[transition-state theory on HSE06-D3(BJ)//r2SCAN+rVV10] non-crystalline InGaZnO4 with 6.9 surface OH groups per square nanometer, tetrakis(dimethylamido)hafnium adsorbed, 1.16 nm² cell, gas at 10 Pa (remark: not checked against measurements; a lower, reacted state exists; one patch of a glass that a learned potential made; the slab has a lower form): log10 of the equilibrium fractional coverage by the intact molecule at 250 °C, ignoring reactions = 0.0